gas-phase reaction H2O + SiF(OSiH3)3 → HF + Si(OH)(OSiH3)3, second reactant: a molecular model of a fluoride; surface modeled: silica by transition-state theory with Eckart tunneling on PBE0-D3(BJ)//ωB97X-D3(BJ) (remark: not checked against measurements) => log₁₀[k_∞(100 °C)/(cm³ molec⁻¹ s⁻¹)] -29.2, log₁₀[k_∞(200 °C)/(cm³ molec⁻¹ s⁻¹)] -26.0, log₁₀[k_∞(300 °C)/(cm³ molec⁻¹ s⁻¹)] -23.9, log₁₀[k_∞(400 °C)/(cm³ molec⁻¹ s⁻¹)] -22.3
the gas-phase abstraction In(CH3)3 + OH → In(CH2)(CH3)2 + H2O by transition-state theory with Eckart tunneling on r²SCAN-D4//ωB97X-D3(BJ) (remark: in ωB97M-V at 300 °C it's limited by collisions, so only an upper bound; overstated, as the saddle lies below the reactants) => log₁₀[k_∞(100 °C)/(cm³ molec⁻¹ s⁻¹)] -9.2, log₁₀[k_∞(200 °C)/(cm³ molec⁻¹ s⁻¹)] -9.2, log₁₀[k_∞(300 °C)/(cm³ molec⁻¹ s⁻¹)] -9.2, log₁₀[k_∞(400 °C)/(cm³ molec⁻¹ s⁻¹)] -9.1
homogeneous gas-phase silylation step Nb(CH3)3Cl2 + Si2H6 → Nb(SiH3)(CH3)3Cl + SiH3Cl by transition-state theory with Eckart tunneling on PW6B95-D3(BJ)//ωB97X-D3(BJ) (remark: not checked against measurements) => log₁₀[k_∞(100 °C)/(cm³ molec⁻¹ s⁻¹)] -37.0, log₁₀[k_∞(200 °C)/(cm³ molec⁻¹ s⁻¹)] -32.4, log₁₀[k_∞(300 °C)/(cm³ molec⁻¹ s⁻¹)] -29.4, log₁₀[k_∞(400 °C)/(cm³ molec⁻¹ s⁻¹)] -27.3
homogeneous gas reaction WF6 + SiCl2 → W(SiCl2F)F5 (bond insertion) by transition-state theory with Eckart tunneling on ωB97M-V//ωB97X-D3(BJ) (remark: this method missed its lab check on rates; may be far slower at low pressure) => log₁₀[k_∞(100 °C)/(cm³ molec⁻¹ s⁻¹)] -20.9, log₁₀[k_∞(200 °C)/(cm³ molec⁻¹ s⁻¹)] -19.5, log₁₀[k_∞(300 °C)/(cm³ molec⁻¹ s⁻¹)] -18.6, log₁₀[k_∞(400 °C)/(cm³ molec⁻¹ s⁻¹)] -17.9
the gas-phase abstraction Ni(dmap)2 + H → Ni(CH3N(CH3)CH2CH(CH2)O)(dmap) + H2, dmap: 1-dimethylamino-2-propoxide by transition-state theory with Eckart tunneling on r²SCAN-D4//ωB97X-D3(BJ) (remark: not checked against measurements; spin-contaminated) => log₁₀[k_∞(100 °C)/(cm³ molec⁻¹ s⁻¹)] -11.6, log₁₀[k_∞(200 °C)/(cm³ molec⁻¹ s⁻¹)] -11.3, log₁₀[k_∞(300 °C)/(cm³ molec⁻¹ s⁻¹)] -11.1, log₁₀[k_∞(400 °C)/(cm³ molec⁻¹ s⁻¹)] -11.0
gas-phase reaction RuCp2 + Si(OH)4 → Ru(OSi(OH)3)Cp + CpH, second reactant: a molecular model of a silanol, in a model with no Si-H; surface modeled: silica by transition-state theory with Eckart tunneling on ωB97M-V//ωB97X-D3(BJ) (remark: not checked against measurements) => log₁₀[k_∞(100 °C)/(cm³ molec⁻¹ s⁻¹)] -41.3, log₁₀[k_∞(200 °C)/(cm³ molec⁻¹ s⁻¹)] -35.7, log₁₀[k_∞(300 °C)/(cm³ molec⁻¹ s⁻¹)] -31.9, log₁₀[k_∞(400 °C)/(cm³ molec⁻¹ s⁻¹)] -29.3
gas-phase ligand exchange Rh(C2H4)2Cp + AlH3 → RhH(C2H4)2 + AlH2Cp by transition-state theory with Eckart tunneling on PBE0-D3(BJ)//ωB97X-D3(BJ) (remark: not checked against measurements) => log₁₀[k_∞(100 °C)/(cm³ molec⁻¹ s⁻¹)] -17.8, log₁₀[k_∞(200 °C)/(cm³ molec⁻¹ s⁻¹)] -16.0, log₁₀[k_∞(300 °C)/(cm³ molec⁻¹ s⁻¹)] -15.5, log₁₀[k_∞(400 °C)/(cm³ molec⁻¹ s⁻¹)] -15.3
gas-phase oxidative addition Ru(PhEt) + NH3 → RuH(PhEt)(NH2), PhEt: ethylbenzene by transition-state theory with Eckart tunneling on PW6B95-D3(BJ)//ωB97X-D3(BJ) (ωB97X-V for some structures) (remark: the same calculation in ωB97M-V missed its lab check on rates; needs a change of spin, so may be far slower; may be far slower at low pressure) => base-10 logarithm of the bimolecular rate constant in cm³ molecule⁻¹ s⁻¹ for the triplet path at 100 °C in the high-pressure limit -15.2, base-10 logarithm of the bimolecular rate constant in cm³ molecule⁻¹ s⁻¹ for the triplet path at 200 °C in the high-pressure limit -14.8, base-10 logarithm of the bimolecular rate constant in cm³ molecule⁻¹ s⁻¹ for the triplet path at 300 °C in the high-pressure limit -14.5, base-10 logarithm of the bimolecular rate constant in cm³ molecule⁻¹ s⁻¹ for the triplet path at 400 °C in the high-pressure limit -14.2